| Formula | Space group | Theory | Formation energy per atom [eV/atom] |
|---|---|---|---|
| Au3SbS3 | R3c | r2SCAN+rVV10 | -0.15 |